Simulation summary

Task: estimate the DFT-r2SCAN result for boron substituting for silicon in trigonal Sr3Fe3Si2NbO14 (P321) (substitution level 1/6) (remark: not the ground state).
Answer: unit cell dimension a 8.275 Å, c 5.129 Å, average nearest-neighbor distance at the 4-coordinate dopant site 1.500 Å and lattice volume change on a per-atom basis -1.238 %

Task: estimate the GAM result for tetragonal Tl2SeBr6 (I4/m) (remark: doubtful).
Answer: hole effective mass mh* harmonically averaged over directions 1.706 m_0

Q: What does DFT-r2SCAN give for Cu2CoBr4 (I-42m)?
A: The hole effective mass mh* harmonically averaged over directions is 1.107 m_0 and the largest single-site spin moment (m_max) is 2.472 μ_B.

Q: What does DFT (LDA) give for monoclinic Y2Sc2AlN5 (C2/m) (remark: doubtful: it includes the strain energy of another functional's geometry)?
A: The ΔEf is -1.93 eV per atom.

Q: What does DFT-HSE06 give for a monoclinic Rb2CaSn2Se4(010) slab (C2/m) (film thickness 8.3 Å)?
A: The computed Eg (direct) is 1.804 eV.

Task: estimate the PET-OMat-S (machine-learned potential) result for hexagonal Y3Cu2In3 (P-62m).
Answer: C44 42.17 GPa, Poisson's ratio (Voigt–Reuss–Hill average) 0.315, speed of sound (longitudinal, polycrystalline) 3.866 km/s, speed of sound (shear waves, polycrystal) 2.009 km/s and ΘD (elastic) 234.9 K

Task: estimate the DFT-HSE06 result for an orthorhombic MgInBi(010) slab (Pnma) (film thickness 10.0 Å).
Answer: computed band gap 0.00 eV

Q: What does mTASK give for a (11-20)-oriented film of Sc2SiS (around 7 Å thick, {110} surface in the parent cubic setting)?
A: The computed band gap is 0.00 eV.

Task: estimate the DFT-PBEsol result for Zr substituting for Hf in HfNb3WC5 (R3m) (1 in 4) (remark: doubtful: the cells may differ in a second way, such as a distortion that only some of them made, so their differences needn't come from the stated change).
Answer: ΔE_sub 0.14 eV

Q: What does DFT-PBEsol give for the (100) surface of orthorhombic IST (In3SbTe2) (Immm) (film thickness 4.3 Å) (remark: doubtful)?
A: The density of states within about 0.2 eV of the Fermi energy is 0.438 states/eV per atom.

Task: estimate the DFT-PBEsol result for orthorhombic LaYRh4Si4 (Cmmm).
Answer: density of states within about 0.4 eV of the Fermi energy 0.470 states/eV per atom

Q: What does DFT (LDA) give for a hexagonal Ca2Pd3Sb(10-10) slab (P63/mmc) (film thickness 14.5 Å)?
A: The computed band gap is 0.00 eV.

Task: estimate the DFT-PBEsol result for tetragonal HfZrSi2O8 (I-4) (remark: doubtful).
Answer: effective mass of electrons 6.39 m_0

Task: estimate the optB88-vdW result for tetragonal CoNiCu (P4mm).
Answer: computed band gap 0.00 eV

Task: estimate the HSEsol result for a (10-10)-oriented film of Pd2Ga2Al (ca. 11 Å thick, in the ordered crystal's own setting).
Answer: work function Φ 4.73 eV

Task: estimate the DFT-HSE06 result for Ge substituting for Pd in PdAl (P213) (1 in 16).
Answer: density of states within about 0.4 eV of the Fermi energy 0.174 states/eV per atom

Q: What does SevenNet-l3i5 (machine-learned potential) give for tetragonal Sc2InSi2 (P4/mbm)?
A: The isotropic shear modulus μ (Hill approximation) is 34.07 GPa, the Young's modulus (Voigt–Reuss–Hill average) is 90.63 GPa, the C11 is 119.2 GPa, the C12 is 64.93 GPa, the C13 is 74.55 GPa and the C33 is 139.9 GPa.

Task: estimate the OFR2 result for trigonal Ta11CdSe24 (P31m).
Answer: density of states within about 0.4 eV of the Fermi energy 0.610 states/eV per atom

Task: estimate the DFT-r2SCAN result for a neutral vacant cobalt site (next to 5 Ge and 8 Ni) in monoclinic Co2Ni6SiGe3 (Pm) (24-site supercell).
Answer: average outward movement of the atoms coordinating the defect site -0.022 Å and maximum host-atom displacement 0.101 Å

Q: What does r2SCAN+rVV10 give for a neutral uranium antisite on the nickel site in cubic UNi4Al (F-43m) (24-atom cell, μi = μi(pure element))?
A: The defect formation enthalpy ΔHf is 1.56 eV.

Q: What does PET-OMat-S (machine-learned potential) give for Zn substituting for Li in LiSbF6 (R-3) (1 in 4)?
A: The ΔE_sub is 2.44 eV.

Q: What does HSE12s give for a (010)-oriented film of MnPdTe4 (~8 Å thick ({11-20} of the parent hexagonal lattice), outermost Mn replaced by Cd) (remark: doubtful: this k-mesh is coarse for a metal)?
A: The work function Φ is 4.65 eV.

Q: What does DFT-HSE06 give for silicon substituting for carbon (site 3 of 3) in monoclinic Ti8C4O3 (C2/m) (substitution level 1/8)?
A: The ΔE_sub is 4.07 eV.

Task: estimate the DFT-r2SCAN result for a tetragonal NbVB(100) slab (I4/mmm) (film thickness 9.9 Å).
Answer: surface energy 3.40 J/m²

Q: What does DFT-r2SCAN give for a neutral Hf-on-Ir antisite in Ca2HfIr3 (P63/mmc) (36-atom cell, from the pure elements)?
A: The defect formation enthalpy ΔHf is 1.86 eV.

Q: What does DFT-HSE06 give for germanium substituting for gallium (site 1 of 3) in orthorhombic Ga5AlN6 (Pmm2) (substitution level 1/20)?
A: The computed widest gap in the density of states around EF is 3.168 eV and the computed HOMO-LUMO gap is 0.000 eV.

Task: estimate the DFT-r2SCAN result for pyrite-type palladium disulfide.
Answer: volumetric mass density 5.445 g/cm3, mean nearest-neighbor separation 2.186 Å, unit cell dimension a 5.925 Å and mean interatomic distance between sulfur and its 4 nearest neighbouring atoms 2.394 Å
When PdS2 (Pbca) is measured, the density is 4.91 g/cm³.

Task: estimate the DFT-HSE06 result for a hexagonal Cu11Al(10-10) slab (P-62m) (film thickness 7.6 Å) (remark: doubtful: it includes the strain energy of another functional's geometry).
Answer: surface energy 1.56 J/m²

Task: estimate the DFT-r2SCAN result for a neutral Sr vacancy in BaSrPdAg (F-43m) (32-atom cell).
Answer: density of states within about 0.4 eV of the Fermi energy 0.457 states/eV per atom

Task: estimate the OFR2 result for trigonal HfSnS2Te2 (P-3m1).
Answer: density of states within about 0.4 eV of the Fermi energy 0.221 states/eV per atom

Q: What does DFT-HSE06 give for orthorhombic Co5GaB2 (Immm) (remark: doubtful: it relaxed to a cell whose proportions differ from the given one's by over 8%)?
A: The magnetization M is 0.91 μB/atom.

Q: What does DFT-PBEsol give for the (100) surface of Sr5SSe4 (I4/mmm) (6.5 Å film)?
A: The surface energy is 0.86 J/m².